| Crystal | Space group | Theory | Volume [Å³ per atom] |
|---|---|---|---|
| LaNaOSe | P4/nmm | SevenNet-l3i5 (machine-learned potential) | 21 |